formula & space group & system & theory & remark & result \\
\hline
InAlPSb(11$\bar{2}$0) slab & No. 160 & 10.8 Å thin film & PBE+D3(BJ) & - & computed minimum vertical band gap 0.847 eV \\
In$_{3}$PAsSb(010) slab & No. 44 & 8.7 Å thin film & PBEsol & - & computed minimum vertical band gap 0.643 eV \\
BaSnS$_{2}$(010) slab & No. 14 & 18.0 Å thin film & HSE06@PBE & - & valence band maximum below the vacuum level 4.07 eV \\
MgZnBr$_{4}$ & No. 10 & isolated sheet, number of layers: 1 & PBE+D3 & doubtful: it includes the strain energy of another functional's geometry & heat of formation -1.29 eV atom⁻¹ \\